Calculated properties

Compound; Symmetry; System; Theory; Remark; r²SCAN co-adsorption energy of adjacent H2O fragments [eV]
Hf2ZrC3; P-3m1; (10-12)-oriented surface; r2SCAN; on (10−12), O next to Hf, H to C; -1.16
MnCoB3; Cmcm; (131) surface; r2SCAN; on (131), next to B and Co; -1.39
Sc3Bi2Te; C2/m; (131)-oriented surface; r2SCAN; on (131), next to Sc; -0.98
rock-salt TiC; Fm-3m; (100) surface; r2SCAN; on (100), O next to Ti, H to C; -0.50
Hf6N; P-31c; (11-22)-oriented surface; r2SCAN; on (11−22), next to Hf; -3.41
HfGa2; I41/amd; (116) surface; r2SCAN; on (116), next to Hf; -1.78
Hf3Ge2; P4/mbm; (211)-oriented surface; r2SCAN; on (211), next to Hf; -3.78
Ti2ReB2; P4/mbm; (201)-oriented surface; r2SCAN; on (201), next to Re and Ti; -3.59
Zr3TaC2N2; R-3m; (01-18)-oriented surface; r2SCAN; on (01−18), O next to Zr, H to C; -1.32
L12-ordered CoPt3; -; (111)-oriented surface; r2SCAN; on (111), O next to Co and Pt, H to Pt; -0.03
Zr2SnN; P63/mmc; (0001)-oriented surface; r2SCAN; on the Zr side of (0001), next to Zr; -3.84
Ti3Ta2MoB4; Amm2; (001)-oriented surface; r2SCAN; on the first side of (001), O next to Ti, H to B, Ta and Ti; -3.04
Ni2N; P4/mmm; (110)-oriented surface; r2SCAN; on (110), O next to Ni, H to N; -0.07
Zr4N3; C2/m; (31-1) surface; r2SCAN; on (31−1), next to Zr; -2.69
HfSn2; P6222; (11-21) surface; r2SCAN; on (11−21), O next to Hf, H to Hf and Sn; -1.69
Hf2Ni3Si; P63/mmc; (11-20)-oriented surface; r2SCAN; on (11−20), next to Hf and Ni; -2.37
Sc2Ta3Ge4; P21/c; (100) surface; r2SCAN; on (100), next to Sc and Ta; -2.58
Li3Zn2Ga9; Immm; (013)-oriented surface; r2SCAN; on (013), O next to Ga and Li, H to Ga; -1.01
LiNi2Ru2CuSi2; P-4m2; (112)-oriented surface; r2SCAN; on (112), O next to Li and Si, H to Cu, Ni and Ru; -1.49
NiTi6N4; I4/mmm; (001)-oriented surface; r2SCAN; on (001), O next to Ti, H to N; -0.33
CsCl-type RhIn; Pm-3m; (210)-oriented surface; r2SCAN; on (210), nearest to In and Rh; -0.59
orthorhombic TiPd martensite; -; (001)-oriented surface; r2SCAN; on (001), O next to Ti, H to Pd and Ti; -2.37
Ti2WGa; P4/mmm; (001)-oriented surface; r2SCAN; on the Ti side of (001), O next to Ti, H to Ti and W; -2.68
La3AsTe3; P21/m; (001)-oriented surface; r2SCAN; on (001), O next to La, H to Te; -0.93
HfZr5Si4; P4/m; (001)-oriented surface; r2SCAN; on the Zr side of (001), next to Zr; -3.72
NiAl3; Pnma; (011)-oriented surface; r2SCAN; on (011), O next to Al, H to Ni; -2.29
TiCd; P4/nmm; (001)-oriented surface; r2SCAN; on (001), next to Cd; -0.15
TiN; -; (100)-oriented surface; r2SCAN; on (100), O next to Ti, H to N; -0.44
Ta4N5; I4/m; (001) surface; r2SCAN; on (001), O next to Ta, H to N; -1.29
Co2ZnSi; P4/mmm; (102) surface; r2SCAN; on (102), next to Co and Zn; -0.82
Ti5VC4; C2/m; (100) surface; r2SCAN; on (100), O next to Ti, H to C; -1.95
Nb2Co3Ge; P63/mmc; (11-22)-oriented surface; r2SCAN; on (11−22), next to Co and Nb; -2.41